First-principles data

With DFT-r2SCAN, we obtain for Co5Ta (Cmmm) a mean Bader charge (Ta) of 1.21 e and a mean Bader charge (Co) of -0.24 e. Calculations on Tm3Rh3Ga8 (Immm) with DFT-r2SCAN yield a plasma frequency of 3.12 eV, a rms Fermi velocity of 3.51 ×10⁵ m/s, a resistivity times mean free path of 20.0 ×10⁻¹⁶ Ω m², a lowest plasma frequency of 2.31 eV, a highest plasma frequency of 3.47 eV and a resistivity times mean free path along best axis of 17.2 ×10⁻¹⁶ Ω m². Calculations on TaPd8Al2 (Immm) with DFT-r2SCAN yield a permittivity at 633 nm (ε1) of 4.1 and a permittivity at 633 nm (ε2) of 28. With r2SCAN+rVV10, we obtain for InRb6P3S14 (C2/c) an electrons per atom (filled shells, Rb 4p) of 6.0, a band centre from the valence band top (filled shells, Rb 4p) of -10.26 eV, an electrons per atom (filled shells, In 5s) of 1.0, a band centre from the valence band top (filled shells, In 5s) of -5.97 eV, an electrons per atom (filled shells, In 5p) of 1.5 and an electrons per atom (filled shells, P 3p) of 2.8. With r2SCAN+rVV10, we obtain for Th6PSe3S2 (C2/m) a band centre from the Fermi level (filled shells, Se 4p) of -5.00 eV, an electrons per atom (filled shells, S 3p) of 4.2 and a band centre from the Fermi level (filled shells, S 3p) of -5.46 eV. Calculations on NaZn(CO3)2 (R-3) with DFT-r2SCAN yield a magnetic moment of 0.10 μB per atom. With r2SCAN+rVV10, we obtain for Nb2PtSe4S2 (C2/m) a mean Bader charge (Pt) of -0.06 e, a mean Bader charge (Nb) of 1.79 e, a mean Bader charge (Se) of -0.47 e and a mean Bader charge (S) of -0.82 e. Calculations on Ga6RuNiBa2 (R-3m) with DFT-r2SCAN yield a quadrupole coupling size (Ni) of 8.47 MHz, a highest NQR line (Ni) of 4.23 MHz, a field gradient Vzz (Ru) of -1.35 ×10²¹ V/m², a field gradient's asymmetry (Ru) of 0.00, a quadrupole coupling size (Ru) of 15.0 MHz and a highest NQR line (Ru) of 4.50 MHz.